compound  symmetry  case  theory  result
GaSe  -  Si(Ga) center in a sheet, 1 out of 18  DFT-PBE  cell parameter a 3.843 Å; thickness between the outermost atoms 4.872 Å; mean dopant-site bond length (CN = 4) 2.402 Å; relative variation of the area per atom 1.022 %
MgZn5O6  P31m  -  MACE-MPA-0+D3(BJ) (machine-learned potential)  Hill shear modulus 39.54 GPa; E_VRH 108.3 GPa; stiffness matrix element C11 197.9 GPa; stiffness matrix element C12 120.2 GPa; stiffness matrix element C13 102.8 GPa; stiffness matrix element C33 201.6 GPa